DFT results

Calculations on MgBr2 [P63mc] with r2SCANh yield a theoretical VBM–CBM gap of 5.86 eV. When MgBr2 (P-3m1) is measured, the band gap is 8.2 eV.